Computed values

Formula	Space group	Functional	zz component of the N electric-field-gradient tensor in its principal axis system [×10²¹ V/m²]	Quadrupole asymmetry parameter for nitrogen	N quadrupolar coupling magnitude [MHz]	Highest ν_NQR(N) [MHz]
C₁₁H₁₅Cl₂NO₂	P2₁, #4	r2SCAN+rVV10	2.07	0.44	1.02	0.878